Computed values

Pb3SnS4 in P4/mmm, neutral S vacancy (next to 5 Pb and 1 Sn), 32-atom cell, from the pure elements / PBEsol / formation energy: 2.14 eV
Cl8HfZr in P2, no. 3 / PET-OMat-S+D3(BJ) (machine-learned potential) / volume: 27.5 Å³ per atom
CoNiSi4(11-20) surface in R-3m, no. 166, slab thickness = 7.5 Å / WC / work function: 4.93 eV
MnO4V in Cmmm, no. 65 / PET-OMat-S (machine-learned potential) (remark: without LO-TO splitting) / highest zone-center phonon frequency: 673 cm⁻¹
NbWSe4 in Pmn21, sheet, 1 layer / PBE+D3(BJ) / cleavage energy: 0.67 J/m²
NbTaTe8(1 0 0) surface in P422, no. 89, slab thickness = 6.5 Å / PBE / work function: 4.55 eV
CoNiCu2Al6 in P3m1 / PBEsol / lattice constant a: 4.041 Å / lattice constant c: 9.821 Å
Al3AsBi3In(0 1 0) surface in Cm, no. 8, slab thickness = 4.4 Å / r2SCAN+rVV10 (remark: doubtful: it includes the strain energy of another functional's geometry) / surface energy: 0.45 J/m²
AsInMo6 in Pm-3, no. 200, Hg substituting for In, sublattice concentration 1/4 / PBEsol / lattice constant a: 4.983 Å / mean distance from the doped site to its 12 nearest neighbours: 2.800 Å / change in volume per atom: -0.041 %
Co3Pd(1 0 0) surface in Imm2, no. 44, slab thickness = 7.7 Å / PBEsol / mean distance to the nearest neighbour: 2.383 Å / distance between the film's outermost nuclei: 6.813 Å / shortest distance between two atoms: 2.315 Å
FeMn in P4/mmm, (101) surface, 11.9 Å film / PET-OMat-S (machine-learned potential) / surface energy: 2.51 J/m²
MgO2Zn(1 1 0) surface in P4/mmm, no. 123, slab thickness = 10.6 Å / PBE+D3(BJ) / electron affinity: 3.16 eV